First-principles data

When Ir(CH3C(O)CC(CH3)O)(CO)2 adsorbed on Ir(111) precovered with 5.6 CO per nm² (1.61 nm² cell) is calculated with rev-vdW-DF2, the length of the Ir–C bond in the adsorbed state is 1.88 Å.